Calculated properties

Crystal, Space group, System, Functional, Result, lab value
TiMo2, Fmmm, "(001) surface, 13.1 Å film", DFT (PBE), calculated band gap 0.00 eV, -
aluminum nitride, -, "(11-20) face, 11.0 Å thin film", DFT (PBEsol), ionisation energy 5.85 eV, "AlN (P63mc): ionisation energy = 9.5 eV (air-exposed epitaxial film, unchanged after sputter and anneal, synchrotron ARUPS)"